Computed values

ThNiAl (P-62m), (10-10) facet, d_slab = 6.0 Å by rVV10 → density of states within about 0.2 eV of the Fermi level 0.857 states/eV per atom
Mg5PdAg4 (P4/mmm), (101) facet, d_slab = 12.7 Å by PET-MAD-S 1.6 (machine-learned potential) → surface energy 1.2 J/m2
Ni3N (P6322), Pt substituting for Ni, 1 in 18 by r2SCAN → density of states within about 0.4 eV of the Fermi level 0.650 states/eV per atom
Ag2CuSnTe4 (I-42m) by HSE06 → density of states within about 0.2 eV of the Fermi level 0.399 states/eV per atom
Nb5Mn4Ru (P4/mmm), (110) facet, d_slab = 4.3 Å by PBEsol → net magnetic moment 0.3 μB/atom
VWN2 (P3m1), substitutional Mn impurity at the vanadium site (site 3 of 3), 1 of 12 replaced by r2SCAN → substitution energy 1.7 eV
HfNi2B2 (I4/mmm) by PBEsol → calculated band gap 0.0 eV
Ta4AuSiC2 (P-6m2) by PBEsol → formation energy -0.5 eV/atom
Ti5Mo (Cmmm) by HSE06 → formation energy 0.0 eV/atom
ZrMoSi (Pnma), (001) facet, d_slab = 8.2 Å by HSE06 → calculated band gap 0.0 eV
Ta5Mo4 (I4/mmm), (110) facet, d_slab = 6.8 Å by EAM (force field) → surface energy 2.1 J/m2
LaAu2AgAl2 (P-3m1), (10-10) surface, 11.5 Å film by rev-vdW-DF2 → work function 4.5 eV
Ni7Al (I4/mmm), (100) facet, d_slab = 5.2 Å by PBEsol → calculated band gap 0.0 eV
FeCo4 (R-3m), (0001) facet, d_slab = 4.0 Å by PBEsol+SOC → density of states within about 0.2 eV of the Fermi level 1.347 states/eV per atom, largest spin moment on one atom 2.744 μB, largest orbital moment on one atom, in size 0.102 μB
Ba2Pt5Au5 (Pmmm) by TM → density of states within about 0.4 eV of the Fermi level 0.471 states/eV per atom
MgC2 (P42/mnm), Sn substituting for Mg, 1 in 8 by r²SCAN+rVV10 (remark: doubtful: it includes the strain energy of another functional's geometry) → substitution energy 4.5 eV